Computed values

AlGaMo in No. 1 was studied in r2SCAN, where its elastic constant C45 equals 23.7 GPa, its elastic constant C46 equals 13.4 GPa and its elastic constant C56 equals 4.5 GPa. CoMg₃Br₈ in No. 166 was studied in r2SCAN+U+rVV10, where its average Mg Bader charge equals 1.71 e, its average Co Bader charge equals 1.14 e and its average Br Bader charge equals -0.78 e. NaPd(SO4)2 in C2/m was studied in HSE06, where its calculated E_gap equals 2.01 eV. Within r2SCAN+rVV10, C₂₀H₁₄BN in No. 4 is found to have an electron density-of-states effective mass of 5.6 mₑ, a 300 K effective density of conduction-band states N_C of 3.4e+20 cm⁻³, a ΔE to next CB of 0.07 eV, an effective mass of holes of 7.7 mₑ, a DOS effective mass m*_DOS (holes) of 4.5 mₑ and an effective valence band density of states (300 K) of 2.4e+20 cm⁻³.